DFT results

## low-cristobalite SiO2(101) (single-silanol coverage: 4.9 nm⁻²), band of the O-H stretch of weakly hydrogen-bonded OH bonded to Si (the 2nd highest in wavenumber of 3 such; one mode per cell) at the reacting site after the step O-H* + HfI4 → O-HfI3* + HI, cell area 1.6 nm²
HSE06-D3(BJ) results
remark: the product may have lower forms
mean length of the stretching bonds: 0.962 Å